Simulation summary

[PBEsol ΔSCF on r2SCAN+rVV10 geometries] bare cubic TaN(100), distorted, surface Ta atom (bonded to 5 N, and to C of the adsorbate; 0.5 Å below the adsorbate-free surface's top heavy atom) beside reacted acetic acid (split into C2H3O (on Ta) and OH (on Ta)), coverage 0.65 per nm² (remark: its lab check passed, but had no case like this; the thin slab distorts; the surface is metastable, as it has a lower form; the slab is probably too thin, so it may be 0.4 eV off; its calibration, in a metal, may not carry over; other products may be lower): Ta 4f7/2 core-level binding energy relative to E_F (calibrated against one experimental peak) = 23.27 eV